{"formula": "wurtzite GaN", "sg": "P63mc", "case": "Al on Ga's site next to Zn on Ga's site, net spin 1 μB at charge 0 and 0 μB at charge -1", "xc": "HISS", "remark": "from an extrapolated curve; such values missed their lab check", "Franck–Condon relaxation energy in charge state 0 after a vertical transition from charge state -1 [eV]": 0.67, "S (q = 0, from the q = -1 geometry)": 22}
{"formula": "aluminium nitride (AlN)", "case": "Hᵢ–O_N complex, N↑ − N↓ equivalent to 0 μB at q = +2 and 1 μB at q = +1, higher-lying local minimum at q = +2", "xc": "HISS", "remark": "one charge is never the lowest (negative U); the pair isn't bound at some charges; from an extrapolated curve; such values missed their lab check", "Franck–Condon relaxation energy in charge state +1 after a vertical transition from charge state +2 [eV]": 2.97}
{"formula": "beta-trisilicon tetranitride", "sg": "No. 176", "case": "Hᵢ–Ti_Si complex, spin magnetic moments of 0 and 1 μB in charge states -1 and -2, respectively", "xc": "DD-r2SCAN", "remark": "such values missed their lab check", "Franck–Condon relaxation energy in charge state -1 after a vertical transition from charge state -2 [eV]": 0.81, "S (q = -1, from the q = -2 geometry)": 11, "effective vibrational energy ħΩ of the charge -1 state along the -1/-2 configuration coordinate [meV]": 63, "Franck–Condon relaxation energy in charge state -2 after a vertical transition from charge state -1 [eV]": 0.81, "S (q = -2, from the q = -1 geometry)": 12, "effective vibrational energy ħΩ of the charge -2 state along the -1/-2 configuration coordinate [meV]": 61}
{"formula": "hafnium(IV) oxide (HfO₂)", "sg": "No. 29", "case": "La_Hf defect, spin magnetic moments of 3 and 2 μB in charge states +2 and +1, respectively", "xc": "DD-r2SCAN", "remark": "the same atoms are lower as another defect; the spin is unsure; from an extrapolated curve; such values missed their lab check", "Franck–Condon relaxation energy in charge state +2 after a vertical transition from charge state +1 [eV]": 1.15, "S (q = +2, from the q = +1 geometry)": 34}
{"formula": "alpha-Al2O3", "sg": "R-3c", "case": "N on O's site, net spin 1 μB at charge 0 and 0 μB at charge -1", "xc": "DFT-HSE06", "remark": "such values missed their lab check", "Franck–Condon relaxation energy in charge state 0 after a vertical transition from charge state -1 [eV]": 1.47, "S (q = 0, from the q = -1 geometry)": 20, "effective vibrational energy ħΩ of the charge 0 state along the 0/-1 configuration coordinate [meV]": 65, "Franck–Condon relaxation energy in charge state -1 after a vertical transition from charge state 0 [eV]": 1.52, "S (q = -1, from the q = 0 geometry)": 20, "effective vibrational energy ħΩ of the charge -1 state along the 0/-1 configuration coordinate [meV]": 68}
{"formula": "m-zirconium(IV) oxide", "case": "Mn_Zr defect, spin magnetic moments of 4 and 5 μB in charge states -1 and -2, respectively", "xc": "HISS", "remark": "such values missed their lab check", "Franck–Condon relaxation energy in charge state -1 after a vertical transition from charge state -2 [eV]": 1.59, "S (q = -1, from the q = -2 geometry)": 33, "effective vibrational energy ħΩ of the charge -1 state along the -1/-2 configuration coordinate [meV]": 44, "Franck–Condon relaxation energy in charge state -2 after a vertical transition from charge state -1 [eV]": 1.79, "S (q = -2, from the q = -1 geometry)": 45, "effective vibrational energy ħΩ of the charge -2 state along the -1/-2 configuration coordinate [meV]": 36}
{"formula": "HfZrO4", "sg": "Pc", "case": "Ta on Hf's site, net spin 1 μB at charge 0 and 2 μB at charge -1", "xc": "DD-r2SCAN", "remark": "such values missed their lab check", "Franck–Condon relaxation energy in charge state 0 after a vertical transition from charge state -1 [eV]": 0.89, "S (q = 0, from the q = -1 geometry)": 15, "effective vibrational energy ħΩ of the charge 0 state along the 0/-1 configuration coordinate [meV]": 51, "Franck–Condon relaxation energy in charge state -1 after a vertical transition from charge state 0 [eV]": 0.79, "S (q = -1, from the q = 0 geometry)": 14, "effective vibrational energy ħΩ of the charge -1 state along the 0/-1 configuration coordinate [meV]": 48}
{"formula": "cubic diindium trioxide", "case": "Se_O defect, spin magnetic moments of 0 and 1 μB in charge states +6 and +5, respectively", "xc": "HISS", "remark": "it has rearranged away from the named sites; one charge is never the lowest (negative U); an unsure charge correction; such values missed their lab check", "Franck–Condon relaxation energy in charge state +6 after a vertical transition from charge state +5 [eV]": 2.95}
{"formula": "elemental silicon (Si)", "case": "Fᵢ–Cᵢ complex, spin magnetic moments of 1 and 0 μB in charge states 0 and -1, respectively", "xc": "DFT-r2SCAN", "remark": "such values missed their lab check", "Franck–Condon relaxation energy in charge state 0 after a vertical transition from charge state -1 [eV]": 0.08, "S (q = 0, from the q = -1 geometry)": 2.4, "effective vibrational energy ħΩ of the charge 0 state along the 0/-1 configuration coordinate [meV]": 34, "Franck–Condon relaxation energy in charge state -1 after a vertical transition from charge state 0 [eV]": 0.08, "S (q = -1, from the q = 0 geometry)": 2.3, "effective vibrational energy ħΩ of the charge -1 state along the 0/-1 configuration coordinate [meV]": 35}
{"formula": "carbon (C)", "sg": "No. 227", "case": "Sc_C defect, spin magnetic moments of 1 and 0 μB in charge states 0 and -1, respectively", "xc": "HISS", "remark": "such values missed their lab check", "Franck–Condon relaxation energy in charge state 0 after a vertical transition from charge state -1 [eV]": 0.45, "S (q = 0, from the q = -1 geometry)": 14, "effective vibrational energy ħΩ of the charge 0 state along the 0/-1 configuration coordinate [meV]": 31, "Franck–Condon relaxation energy in charge state -1 after a vertical transition from charge state 0 [eV]": 0.34, "S (q = -1, from the q = 0 geometry)": 13, "effective vibrational energy ħΩ of the charge -1 state along the 0/-1 configuration coordinate [meV]": 27}
{"formula": "zinc-blende GaAs", "sg": "F-43m", "case": "interstitial Mo, net spin 1 μB at charge +1 and 0 μB at charge 0", "xc": "HISS", "remark": "such values missed their lab check", "Franck–Condon relaxation energy in charge state +1 after a vertical transition from charge state 0 [eV]": 0.18, "S (q = +1, from the q = 0 geometry)": 12, "effective vibrational energy ħΩ of the charge +1 state along the +1/0 configuration coordinate [meV]": 15, "Franck–Condon relaxation energy in charge state 0 after a vertical transition from charge state +1 [eV]": 0.17, "S (q = 0, from the q = +1 geometry)": 10, "effective vibrational energy ħΩ of the charge 0 state along the +1/0 configuration coordinate [meV]": 16}
{"formula": "zinc-blende CdTe", "sg": "F-43m", "case": "Mo on Cd's site, net spin 3 μB at charge +1 and 4 μB at charge 0", "xc": "DFT-HSE06", "remark": "such values missed their lab check", "Franck–Condon relaxation energy in charge state +1 after a vertical transition from charge state 0 [eV]": 0.31, "S (q = +1, from the q = 0 geometry)": 37, "effective vibrational energy ħΩ of the charge +1 state along the +1/0 configuration coordinate [meV]": 8, "Franck–Condon relaxation energy in charge state 0 after a vertical transition from charge state +1 [eV]": 0.30, "S (q = 0, from the q = +1 geometry)": 35, "effective vibrational energy ħΩ of the charge 0 state along the +1/0 configuration coordinate [meV]": 8}
{"formula": "cubic boron monophosphide", "case": "Nb_B defect", "xc": "DD-RSH-CAM", "remark": "a charge may not be stable; unreliable, as a larger cell changes the relaxation energy greatly", "E_rel (e⁻ capture at q = +1) [eV]": 0.40, "⟨ħω⟩ (e⁻ capture, initial q = +1) [meV]": 26}
{"formula": "germanium (Ge)", "case": "V_Ge–V_Ge complex, spin magnetic moments of 1 and 2 μB in charge states -1 and -2, respectively", "xc": "HISS", "remark": "the spin is unsure; such values missed their lab check", "Franck–Condon relaxation energy in charge state -1 after a vertical transition from charge state -2 [eV]": 0.13, "S (q = -1, from the q = -2 geometry)": 12, "effective vibrational energy ħΩ of the charge -1 state along the -1/-2 configuration coordinate [meV]": 11, "Franck–Condon relaxation energy in charge state -2 after a vertical transition from charge state -1 [eV]": 0.07, "S (q = -2, from the q = -1 geometry)": 5.5, "effective vibrational energy ħΩ of the charge -2 state along the -1/-2 configuration coordinate [meV]": 13}
{"formula": "β-gallium sesquioxide", "sg": "No. 12", "case": "Mo_Ga defect, Ga site, CN = 4 (O), d_avg = 1.84 Å, M = 0 μB (q = +3), 1 μB (q = +2), metastable at q = +2", "xc": "HISS", "remark": "such values missed their lab check", "Franck–Condon relaxation energy in charge state +3 after a vertical transition from charge state +2 [eV]": 1.36, "S (q = +3, from the q = +2 geometry)": 36, "effective vibrational energy ħΩ of the charge +3 state along the +3/+2 configuration coordinate [meV]": 33, "Franck–Condon relaxation energy in charge state +2 after a vertical transition from charge state +3 [eV]": 1.37, "S (q = +2, from the q = +3 geometry)": 35, "effective vibrational energy ħΩ of the charge +2 state along the +3/+2 configuration coordinate [meV]": 34}
{"formula": "4H-SiC", "sg": "P63mc", "case": "Si on C's site next to interstitial H, on the quasi-cubic site of C, net spin 0 μB at charge +1 and 1 μB at charge 0, in a metastable form at charge 0", "xc": "HISS", "remark": "one charge is never the lowest (negative U); such values missed their lab check", "Franck–Condon relaxation energy in charge state +1 after a vertical transition from charge state 0 [eV]": 0.84, "S (q = +1, from the q = 0 geometry)": 12, "effective vibrational energy ħΩ of the charge +1 state along the +1/0 configuration coordinate [meV]": 70, "Franck–Condon relaxation energy in charge state 0 after a vertical transition from charge state +1 [eV]": 0.79, "S (q = 0, from the q = +1 geometry)": 11, "effective vibrational energy ħΩ of the charge 0 state along the +1/0 configuration coordinate [meV]": 68}
{"formula": "indium gallium zinc oxide (InGaZnO₄)", "sg": "No. 10", "case": "V_Ga–Hf_In complex, ordered cation arrangement, at the In site with 6 O nearest neighbours, mean distance 2.19 Å, net magnetization 2 μB in charge state 0 and 1 μB in charge state -1", "xc": "DFT-r2SCAN", "remark": "one charge is never the lowest (negative U); such values missed their lab check", "Franck–Condon relaxation energy in charge state 0 after a vertical transition from charge state -1 [eV]": 0.42, "S (q = 0, from the q = -1 geometry)": 11, "effective vibrational energy ħΩ of the charge 0 state along the 0/-1 configuration coordinate [meV]": 21, "Franck–Condon relaxation energy in charge state -1 after a vertical transition from charge state 0 [eV]": 0.46, "S (q = -1, from the q = 0 geometry)": 13, "effective vibrational energy ħΩ of the charge -1 state along the 0/-1 configuration coordinate [meV]": 21}
{"formula": "disilicon dinitride oxide (Si₂N₂O)", "sg": "No. 36", "case": "Bi_Si defect, spin magnetic moments of 0 and 1 μB in charge states +1 and 0, respectively", "xc": "DFT-r2SCAN", "remark": "such values missed their lab check", "Franck–Condon relaxation energy in charge state +1 after a vertical transition from charge state 0 [eV]": 0.95, "S (q = +1, from the q = 0 geometry)": 35, "effective vibrational energy ħΩ of the charge +1 state along the +1/0 configuration coordinate [meV]": 22, "Franck–Condon relaxation energy in charge state 0 after a vertical transition from charge state +1 [eV]": 1.06, "S (q = 0, from the q = +1 geometry)": 36, "effective vibrational energy ħΩ of the charge 0 state along the +1/0 configuration coordinate [meV]": 24}
{"formula": "gallium monophosphide (GaP)", "case": "Pt_Ga defect, spin magnetic moments of 1 and 0 μB in charge states 0 and -1, respectively", "xc": "DFT-HSE06", "remark": "the spin is unsure; a lower electronic state was found; such values missed their lab check", "Franck–Condon relaxation energy in charge state 0 after a vertical transition from charge state -1 [eV]": 0.22, "S (q = 0, from the q = -1 geometry)": 16, "effective vibrational energy ħΩ of the charge 0 state along the 0/-1 configuration coordinate [meV]": 13, "Franck–Condon relaxation energy in charge state -1 after a vertical transition from charge state 0 [eV]": 0.19, "S (q = -1, from the q = 0 geometry)": 15, "effective vibrational energy ħΩ of the charge -1 state along the 0/-1 configuration coordinate [meV]": 12}
{"formula": "2H-MoS2", "sg": "P63/mmc", "case": "interstitial H, net spin 0 μB at charge +1 and 1 μB at charge 0", "xc": "DFT-r2SCAN", "remark": "from an extrapolated curve; such values missed their lab check", "Franck–Condon relaxation energy in charge state 0 after a vertical transition from charge state +1 [eV]": 0.45}
{"formula": "cubic Y2O3", "sg": "Ia-3", "case": "Ni on Y's site, on the Y site with 6 O neighbours at a mean 2.28 Å, net spin 1 μB at charge +2 and 0 μB at charge +1, in a metastable form at charge +2", "xc": "DFT-HSE06", "remark": "the same atoms are lower as another defect; from an extrapolated curve; such values missed their lab check", "Franck–Condon relaxation energy in charge state +2 after a vertical transition from charge state +1 [eV]": 0.90, "S (q = +2, from the q = +1 geometry)": 24}
{"formula": "zinc monoxide (ZnO)", "case": "As_O defect, N↑ − N↓ equivalent to 0 μB at q = +5 and 1 μB at q = +4, higher-lying local minimum at q = +5", "xc": "DD-r2SCAN", "remark": "it has rearranged away from the named sites; one charge is never the lowest (negative U); the same atoms are lower as another defect; an unsure charge correction; such values missed their lab check", "Franck–Condon relaxation energy in charge state +5 after a vertical transition from charge state +4 [eV]": 2.38}
{"formula": "indium monophosphide (InP)", "case": "Ru_In defect, spin magnetic moments of 1 and 2 μB in charge states 0 and -1, respectively", "xc": "DD-r2SCAN", "remark": "such values missed their lab check", "Franck–Condon relaxation energy in charge state 0 after a vertical transition from charge state -1 [eV]": 0.18, "S (q = 0, from the q = -1 geometry)": 12, "effective vibrational energy ħΩ of the charge 0 state along the 0/-1 configuration coordinate [meV]": 14, "Franck–Condon relaxation energy in charge state -1 after a vertical transition from charge state 0 [eV]": 0.18, "S (q = -1, from the q = 0 geometry)": 11, "effective vibrational energy ħΩ of the charge -1 state along the 0/-1 configuration coordinate [meV]": 14}
{"formula": "HfSiO4", "sg": "I41/amd", "case": "N on O's site, net spin 2 μB at charge +3 and 1 μB at charge +2, in a metastable form at charge +2", "xc": "DFT-r2SCAN", "remark": "one charge is never the lowest (negative U); the same atoms are lower as another defect; the spin is unsure; from an extrapolated curve; such values missed their lab check", "Franck–Condon relaxation energy in charge state +3 after a vertical transition from charge state +2 [eV]": 1.46, "S (q = +3, from the q = +2 geometry)": 48}